Computed values

With r2SCAN, we obtain for Ga3GeSbAs2 (space group Imm2) a shear modulus of 43 GPa and a Young's modulus of 106 GPa.

Calculations on the (103) surface plane of tetragonal Hf2CoRhSb2 (space group I-42d, tetragonal) (spin-restricted) with r2SCAN (remark: may be polar) yield a surface energy of 1.93 J/m2.

Calculations on the (100) surface of KCo2Al8Si (space group Cmmm) (no spin) with r2SCAN yield a work function of 4.14 eV.

With PBEsol, harmonic, we obtain for Sc2Co (space group I4/mcm) a lowest optical phonon at Γ (negative if imaginary) by PBEsol of 99 cm⁻¹, a highest phonon at Γ without the LO shift by PBEsol of 251 cm⁻¹, a lowest phonon among the waves that double the cell (negative if imaginary) by PBEsol of 52 cm⁻¹, a most imaginary phonon (negative, or 0 if there is none) by PBEsol of 0 cm⁻¹, a top of the phonon spectrum by PBEsol of 254 cm⁻¹ and a mean phonon frequency by PBEsol of 157 cm⁻¹.

With r2SCAN+rVV10, we obtain for hexagonal CsPbP (space group P63mc, hexagonal) a shear modulus of 15 GPa and a Young's modulus of 38 GPa.

With Meep, on r2SCAN with the gap of HSE06, we obtain for orthorhombic CaGdTiTaO7 (space group Imma, orthorhombic) a wire-grid extinction ratio at 193 nm of 34.8 dB.

With r2SCAN, we obtain for trigonal CdAlAsSe (space group P3m1, trigonal) a shear modulus of 28 GPa and a Young's modulus of 72 GPa.

Calculations on BeAl2O4 (space group Fd-3m) (temperature: 300) with r2SCAN yield a lattice thermal conductivity in its best direction at 300 K by the Boltzmann equation in r2SCAN of 35.06 W/(m K), a mean lattice thermal conductivity with one isotope of each element at 300 K by the Boltzmann equation in r2SCAN of 35.14 W/(m K), a share of the heat-carrying phonons' scattering that is by four-phonon collisions at 300 K by the Boltzmann equation in r2SCAN of 4.1 %, a free path beyond which half of the heat is carried at 300 K by the Boltzmann equation in r2SCAN of 47.8 nm, a lattice thermal conductivity along a at 300 K by the Boltzmann equation in r2SCAN of 35.06 W/(m K) and a lattice thermal conductivity along b at 300 K by the Boltzmann equation in r2SCAN of 35.06 W/(m K). Measurements on BeAl2O4 (olivine, Pnma) find a thermal conductivity of 23 W/(m K) (single crystal).

With HSE06, we obtain for antifluorite dilithium sulfide (space group Fm-3m, cubic) (temperature: 300, grain: 20) a lattice thermal conductivity in its best direction at 300 K by the Boltzmann equation in HSE06 of 13.09 W/(m K), a mean lattice thermal conductivity with one isotope of each element at 300 K by the Boltzmann equation in HSE06 of 13.64 W/(m K), a share of the heat-carrying phonons' scattering that is by four-phonon collisions at 300 K by the Boltzmann equation in HSE06 of 9.7 %, a free path beyond which half of the heat is carried at 300 K by the Boltzmann equation in HSE06 of 15.8 nm, a lattice thermal conductivity along a at 300 K by the Boltzmann equation in HSE06 of 13.09 W/(m K) and a lattice thermal conductivity along b at 300 K by the Boltzmann equation in HSE06 of 13.09 W/(m K).

With r2SCAN, we obtain for monoclinic NaLi2BaYCd2Sb4 (space group P21/m, monoclinic) an energy above competing phases of 28 meV/atom.

Calculations on spinel magnesium orthogermanate with r2SCAN yield a density of 4.39 g/cm³, an energy above competing phases of -18 meV/atom and a cohesive energy of 5.23 eV/atom. Experiment gives it a density of 4.38 g/cm³ (spinel).

With derived from displacements and Berry phases for the dielectric response (r2SCAN+U), we obtain for orthorhombic chromium(III) tantalate (CrTaO4) (space group Cmmm, orthorhombic) a lowest polar vibration of 70 cm⁻¹.